Calculated properties

Q: What does DFT (PBEsol) give for In3AgNa2S6 (C2/m) (remark: doubtful)?
A: The average high-frequency dielectric constant is 7.806 and the long-wavelength index of refraction (isotropic average) is 2.794.

Task: estimate the DFT (PBEsol) result for LiNaCl2 (P4/mmm).
Answer: average high-frequency dielectric constant 2.764, long-wavelength index of refraction (isotropic average) 1.663 and birefringence Δn (ne − no) 0.000

Q: What does DFT (PBEsol) give for Sn2SiGeO8 (Immm)?
A: The average high-frequency dielectric constant is 4.346.

Task: estimate the DFT (PBEsol) result for GaAl3P3As (Amm2) (remark: doubtful).
Answer: average high-frequency dielectric constant 9.281 and long-wavelength index of refraction (isotropic average) 3.046

Task: estimate the DFT (PBEsol) result for YGe2TaO8 (I-4).
Answer: average high-frequency dielectric constant 4.959, long-wavelength index of refraction (isotropic average) 2.227 and birefringence Δn (ne − no) -0.087

Q: What does DFT (PBE) give for K2SbNbO6 (Fm-3m)?
A: The average high-frequency dielectric constant is 4.923, the long-wavelength index of refraction (isotropic average) is 2.219 and the birefringence Δn (ne − no) is 0.000.

Task: estimate the DFT (PBEsol) result for CuScO2 (C2/m).
Answer: average high-frequency dielectric constant 6.067 and long-wavelength index of refraction (isotropic average) 2.463

Experimentally, Ba0.5Sr0.5TiO3 (alloy, Pm-3m) has an electronic permittivity of 5.48 (298 K, square of refractive index, film deposited at 50% OMR, refractive index squared) and a refractive index of 2.37 (film, at 600 nm, 298 K).
Q: What does DFT (PBE) give for Ti2SrBaO6 (R3m)?
A: The average high-frequency dielectric constant is 5.700, the long-wavelength index of refraction (isotropic average) is 2.387 and the birefringence Δn (ne − no) is -0.108.

Task: estimate the DFT (PBEsol) result for Al3GaIn2P3As3 (Cm) (remark: doubtful).
Answer: average high-frequency dielectric constant 10.46 and long-wavelength index of refraction (isotropic average) 3.235